* yttrium orthochromite (R3c, no. 161): DFT-PBE theoretical density 5.534 g/cm^3, mean NN distance 2.032 Å, a 5.430 Å, c lattice constant 13.32 Å, mean bond length between the Cr site and its 6 nearest neighbours 1.992 Å [expt.: YCrO3 (perovskite, Pnma): density 5.746 g/cm³ (from unit-cell volume)]